Calculations on Co₂Ni₃Al₃ (space group Amm2) (at 2.5 GPa) with PBEsol yield a lattice parameter a of 3.716 Å, a lattice parameter b of 7.356 Å, a length of lattice vector c of 6.486 Å, a volumetric mass density of 7.023 g/cc, a mean nearest-neighbour distance of 2.407 Å and a shortest Ni–neighbor distance in the first coordination shell of 2.370 Å.
Calculations on Fe5Pt4Ni (space group Pmmm) with PBEsol yield a lattice parameter a of 2.660 Å, a lattice parameter b of 3.674 Å, a length of lattice vector c of 13.22 Å, a volumetric mass density of 14.37 g/cc and a mean nearest-neighbour distance of 2.564 Å.